## monoclinic SrPd3P2 (space group C2/m, #12), (20-1) surface plane
DFT-r2SCAN results
work function: 3.80 eV

## hexagonal Sc2CSb (space group P63/mmc, #194), (10-12) surface plane
DFT-r2SCAN results
work function: 3.15 eV

## V2B (space group I4/m), (001) surface
DFT-r2SCAN results
work function: 5.27 eV

## tetragonal ErNi2Ge2 (space group I4/mmm, #139), (103) surface plane, no spin
DFT-r2SCAN results
work function: 4.29 eV

## orthorhombic SrIrIn4 (space group Pmma, #51), (211) surface plane
DFT-r2SCAN results
work function: 3.86 eV

## hexagonal Ti5CuSb3 (space group P63/mcm, #193), (0001) surface plane
DFT-r2SCAN results
work function: 3.45 eV

## orthorhombic Co2Be3 (space group Cmcm, #63), (041) surface plane
DFT-r2SCAN results
work function: 4.51 eV

## tetragonal Cr2B (space group I4/mcm, #140), (103) surface plane, no spin
DFT-r2SCAN results
work function: 4.52 eV
observed: Cr2B (phase not stated): work function 2.58 eV (298 K)

## Mg2CoZn3 (space group R-3m), (10-11) surface
DFT-r2SCAN results
work function: 3.61 eV

## orthorhombic TaRu2 (space group Pnma, #62), (010) surface plane
r2SCAN+rVV10 results
work function: 4.66 eV

## alpha-NbO2, (100) surface plane
DFT-r2SCAN results
work function: 3.89 eV

## monoclinic Sc4ZrO (space group C2/c, #15), (10-1) surface plane
DFT-r2SCAN results
work function: 3.19 eV

## rhombohedral MnCo5Ga4 (space group R-3m, #166), (10-14) surface plane
DFT-r2SCAN results
work function: 4.59 eV

## rhombohedral Sc2N (space group R-3m, #166), (10-14) surface plane
DFT-r2SCAN results
work function: 2.69 eV

## Sr4Ag3Mn2O4S4 (space group Ibam), (001) surface
DFT-r2SCAN results
work function: 4.71 eV

## hexagonal Hf5Ge3 (space group P63/mcm, #193), (0001) surface plane
DFT-r2SCAN results
work function: 3.45 eV

## VW2B4 (space group Immm), (017) surface
DFT-r2SCAN results
work function: 4.52 eV

## monoclinic ScHf2N3 (space group C2/m, #12), (10-1) surface plane
DFT-r2SCAN results
work function: 1.88 eV

## Fe2Pd5 (space group C2/c), (11-3) surface
DFT-r2SCAN results
work function: 4.71 eV

## orthorhombic Co4Ir5 (space group Immm, #71), (031) surface plane
DFT-r2SCAN results
work function: 4.85 eV

## orthorhombic LiCa3Ni (space group Pnma, #62), (102) surface plane, no spin
DFT-r2SCAN results
work function: 2.68 eV

## monoclinic La5Hg2 (space group C2/c, #15), (110) surface plane
DFT-r2SCAN results
work function: 2.85 eV

## rhombohedral Sr3MgSi8 (space group R32, #155), (0001) surface plane
DFT-r2SCAN results
work function: 4.06 eV

## orthorhombic Hf3As2 (space group Pnma, #62), (013) surface plane
DFT-r2SCAN results
work function: 3.74 eV

## ZrTi2Sb (space group P42/mmc), (211) surface
DFT-r2SCAN results
work function: 3.52 eV

## orthorhombic Tc2Co (space group Cmcm, #63), (010) surface plane
DFT-r2SCAN results
work function: 4.13 eV

## trigonal Bi2Se (space group P-3m1, #164), (10-14) surface plane
r2SCAN+rVV10 results
work function: 4.04 eV

## Fe2AlB2 MAB phase, (061) surface plane
DFT-r2SCAN results
work function: 4.58 eV

## Ca2ScO3 (space group Immm), (103) surface
r2SCAN+rVV10 results
work function: 3.24 eV

## hexagonal Ti2CAs (space group P63/mmc, #194), (10-10) surface plane
DFT-r2SCAN results
work function: 4.63 eV

## tetragonal Pt5ZnP (space group P4/mmm, #123), (111) surface plane
DFT-r2SCAN results
work function: 5.25 eV

## orthorhombic NaTl (space group Cmcm, #63), (111) surface plane
r2SCAN+rVV10 results
work function: 2.91 eV